Compound & Method & Nearest-neighbor distance from adsorbate W to surface W [Å] & Shortest C–W bond length between adsorbate and surface [Å] & d$_{max}$(W-C) within the adsorbate [Å] & Longest intra-adsorbate C-C bond length [Å] \\
\hline
[W(cyclo-CCHCHCHCHCH)(C$_6$H$_6$)] adsorbed on the (110) surface of tungsten & rev-vdW-DF2 & 2.48 & 2.16 & 2.44 & 1.52 \\